Calculated properties

Task: estimate the LDA result for the (100) surface of Ag2Se [P212121] (4.5 Å film).
Answer: EA 4.4 eV

Q: What does MACE-MPA-0 (machine-learned potential) give for the (100) surface of orthorhombic BiSrO<sub>2</sub>Br [Cmcm] (5.9 Å slab)?
A: The surface formation energy is 0.7 J/m^2.

Q: What does r2SCAN+D3(BJ) give for a neutral interstitial C atom in monoclinic molybdenum ditelluride (24 atoms/cell)?
A: The displacement d<sub>max</sub> of the most displaced host atom is 0.198 Å.

Task: estimate the rev-vdW-DF2 result for orthorhombic GeSiC<sub>2</sub> [Amm2].
Answer: cell length a 6.760 Å, cell parameter along the b axis 6.332 Å and unit cell dimension c 10.97 Å

Q: What does PBE+D3(BJ) give for Se-site Te (site 6 of 6) in trigonal hafnium zirconium tin selenide HfZrSnSe<sub>6</sub> [P3m1] (1 in every 24 substituted)?
A: The ΔE<sub>sub</sub> is 0.8 eV.

Task: estimate the LDA result for a neutral Ge-site vacancy (site 2 of 11) in triclinic Ge<sub>11</sub>Si [P1] (24 atoms/cell).
Answer: theoretical HOMO-LUMO gap 0.000 eV

Q: What does SevenNet-0 (machine-learned potential) give for Na2TaNbO6 [R3]?
A: The Hill shear modulus is 51.41 GPa, the E<sub>Hill</sub> is 133.6 GPa, the c<sub>11</sub> is 199.2 GPa, the c<sub>12</sub> is 70.35 GPa, the c<sub>13</sub> is 69.20 GPa and the c<sub>33</sub> is 184.5 GPa.

Task: estimate the LDA result for the (10-10) surface of delafossite CuInO2 [R-3m] (4.8 Å film) (remark: doubtful: it includes the strain energy of another functional's geometry).
Answer: surface formation energy 1.7 J/m^2

Q: What does GGA-PBE give for a neutral Se vacancy (4-fold site) in GaTa4Se8 [F-43m] (26-atom cell) (remark: doubtful)?
A: The density of electronic states g(E) within roughly 0.4 eV on either side of the Fermi level is 0.341 states/eV per atom.

Task: estimate the LDA+SOC result for a sheet of Ge2SeTe [P21/m] (1 layer).
Answer: EA 4.0 eV

Task: estimate the GGA-PBE result for the (100) surface of tetragonal ZrGeO<sub>4</sub> (zirconium germanate) [I-4m2] (5.8 Å slab).
Answer: EA 3.9 eV

Q: What does GGA-PBEsol give for Cu3NiAl4 [Im-3m] (remark: doubtful: it includes the strain energy of another functional's geometry)?
A: The ΔE<sub>mix</sub> vs. Pm-3m NiAl and Pm-3m CuAl is -28.31 meV per atom.

Task: estimate the GGA-PBE result for orthorhombic In<sub>4</sub>P<sub>3</sub>As [I2<sub>1</sub>2<sub>1</sub>2<sub>1</sub>].
Answer: Hill shear modulus 29.63 GPa and E<sub>Hill</sub> 75.68 GPa

Q: What does PBE+D3(BJ) give for trigonal cadmium zinc telluride CdZnTe<sub>2</sub> [P3m1] (remark: doubtful: it includes the strain energy of another functional's geometry)?
A: The E<sub>form</sub> is -0.3 eV/atom.

Q: What does r2SCAN+D3(BJ)-ATM give for the (100) surface of C54 TiGe2 [Fddd] (4.9 Å film)?
A: The surface formation energy is 1.2 J/m^2.

Q: What does r²SCAN give for hexagonal niobium molybdenum nitride NbMoN<sub>2</sub> [P-6m2]?
A: The density of electronic states g(E) within roughly 0.4 eV on either side of the Fermi level is 0.399 states/eV per atom.

Q: What does GGA-PBEsol give for the (11-20) surface of hexagonal intermetallic CoCu [P-6m2] (6.2 Å slab)?
A: The work function is 4.2 eV.

Q: What does GGA-PBEsol give for the (010) surface of orthorhombic Ta<sub>2</sub>O<sub>5</sub> (tantalum pentoxide) [Pmmn] (6.5 Å slab)?
A: The ionization potential is 5.6 eV.

Task: estimate the PBE+D4 result for the (001) surface of alpha-cristobalite-like carbon dioxide [P4<sub>1</sub>2<sub>1</sub>2] (7.0 Å slab) (remark: doubtful: it includes the strain energy of another functional's geometry).
Answer: surface formation energy -0.4 J/m^2

Q: What does GGA-PBE give for Mg5AlZn2 [Amm2]?
A: The theoretical bandgap energy is 0.0 eV.

Q: What does LDA give for the (110) surface of B2 MoW (8.9 Å slab)?
A: The work function is 5.2 eV.

Q: What does GGA-PBEsol give for the (11-20) surface of rhombohedral magnesium scandium aluminum oxide MgScAlO<sub>4</sub> [R3m] (6.5 Å slab)?
A: The surface formation energy is 1.3 J/m^2.

Q: What does PBE0@PBE give for a 2D sheet of trigonal Tl<sub>3</sub>As<sub>5</sub>O<sub>9</sub> [P31m] (layer count 1)?
A: The theoretical bandgap energy is 3.8 eV.

Task: estimate the r²SCAN result for the (11-20) surface of hexagonal Ni<sub>2</sub>SbAs [P-6m2] (5.6 Å slab) (remark: doubtful: it includes the strain energy of another functional's geometry).
Answer: surface formation energy 1.1 J/m^2